YbNi4B (P6/mmm): theory against experiment

Lattice constant a. Calculations give 4.908 Å with GGA-PBEsol. Measurements give 4.938 Å (298 K), 4.935 Å (298 K) and 4.956 Å (298 K).

Lattice constant c. Calculations give 6.815 Å with GGA-PBEsol. Experiment gives 6.905 Å (298 K) and 6.928 Å (298 K).